| Compound | Space group | Functional | f-electron excitation energy to the unoccupied bands in the Hubbard-I approximation [eV] |
|---|---|---|---|
| Tm$_2$Ba$_3$S$_6$ | R$\bar{3}$c, #167 | DFT (PBEsol) | 5.6 |
| double perovskite NbEuBa$_2$O$_6$ | I4/m, #87 | DFT (PBEsol) | 6.9 |